DFT results

1. Al2Au4Sr3 (C2/m, no. 12), Cu_Au (3-fold site), 1 in 12: r2SCAN meta-GGA D(E) averaged from about 0.4 eV below to about 0.4 eV above EF 0.512 states/eV per atom
2. Cs4H2FBr (Pmmm): PET-MAD-S 1.6 (machine-learned potential) bulk modulus B0 13 GPa